We ran HSE06 on r2SCAN geometries on a Ga atom (bonded to 4 O; 2.72 Å from the defect) at interstitial H (charge -1; as a hydroxyl; nearest metals Ga at 2.4 Å, In at 2.6 Å, Ga at 2.7 Å, Ga at 2.9 Å and Zn at 3.1 Å) in amorphous InGaZnO4 (cooled at 3 K/ps) (remark: such values missed their lab check; a learned potential made the glass; metals trap two of the electrons, and in HSE06 such forms are almost never as stable as charge +1) and found that its C_Q (e²qQ/h) of ⁷¹Ga is -30.9 MHz.